{"formula": "Ta-Ru compound Ta₃Ru₂", "sg": "P4/mmm, no. 123", "xc": "GGA-PBE", "DOS within ~0.2 eV of EF [states/eV per atom]": 0.953}
{"formula": "pyrochlore Y₂Ge₂O₇", "sg": "Fd3̄m, no. 227", "case": "-1.2% uniaxial strain along [111]", "xc": "r²SCAN", "a [Å]": 9.907, "calculated density [g/cm^3]": 5.944, "average nearest-neighbor distance ⟨dNN⟩ [Å]": 1.969, "shortest Ge–neighbor distance in the first coordination shell [Å]": 1.893, "first-shell Ge bond distance (max.) [Å]": 1.917, "average strain perpendicular to the loading direction [%]": 0.324}
{"formula": "PbAu₄SiP₄", "sg": "Amm2, no. 38", "xc": "GGA-PBE", "average volume per atom [Å^3/atom]": 20.8}
{"formula": "ferroelectric LiTaO3", "sg": "R3c", "case": "+2.4% biaxial strain in the (11-20) plane, other dimensions held", "xc": "PET-OMAD-S+D3(BJ) (machine-learned potential)", "energy relative to the unstrained structure [meV per atom]": 11.97, "average in-plane stress (tensile positive) [GPa]": 7.374}
{"formula": "Bi₂SeTe₂", "sg": "Cm, no. 8", "xc": "PBE+D3(BJ)", "calculated density [g/cm^3]": 8.102, "average nearest-neighbor distance ⟨dNN⟩ [Å]": 2.923, "a [Å]": 15.35, "b [Å]": 4.223, "unit-cell parameter c [Å]": 9.534, "angle between the a and c axes of the conventional cell [degrees]": 93.70, "measured": "Bi2SeTe2 (kawazulite, R-3m): density 8.08 g/cm³ (calculated from X-ray cell)"}
{"formula": "alpha-Mg₃Sb₂", "xc": "WC", "calculated minimum vertical band gap [eV]": 1.123}
{"formula": "Li₄SrCTe", "sg": "R3m, no. 160", "case": "at 9 GPa", "xc": "PW91", "remark": "doubtful: the gap is so narrow that the bands may be crossed or inverted", "calculated minimum vertical band gap [eV]": 0.714}
{"formula": "Li2PbSi", "sg": "P63/mmc", "case": "at 2 GPa", "xc": "GGA-PBE", "remark": "doubtful", "DOS within ~0.2 eV of EF [states/eV per atom]": 0.358}
{"formula": "rosiaite (PbSb₂O₆)", "case": "at 1.5 GPa", "xc": "GGA-PBE", "relative volume change [%]": -1.710}
{"formula": "diopside (CaMgSi2O6)", "sg": "C2/c", "xc": "r²SCAN", "remark": "doubtful", "hole eff. mass (directional harmonic avg.) [m_e]": 2.094}
{"formula": "diamond-cubic Ge", "sg": "Fd-3m", "case": "at 1.5 GPa", "xc": "DFT-LDA", "calculated minimum vertical band gap [eV]": 0.186}
{"formula": "Rb₃CsCl₂Br₂", "sg": "I4/mmm, no. 139", "xc": "HSE06@PBE", "calculated minimum vertical band gap [eV]": 5.591}